{"formula": "amorphous InGaZnO4 cooled from the melt at 3 K/ps", "case": "Zn atom (bonded to 4 O; 3.82 Å from the defect) (the lower in shift of 2 such) at an O vacancy holding two H (charge 0; as two H on metals; the missing O was bonded to 2 In, 1 Ga and 1 Zn; nearest metals Ga at 1.7 Å, Zn at 2.0 Å, In at 2.2 Å, In at 2.6 Å and Zn at 3.3 Å)", "xc": "r²SCAN", "remark": "not checked against measurements; a learned potential made the glass; with the core hole its sign may differ", "Zn 1s binding energy shift without final-state effects, relative to the Zn average in the defect-free film [eV]": 0.31, "initial-state Zn 1s core-level binding energy shift relative to the same atom in the defect-free structure [eV]": 0.34}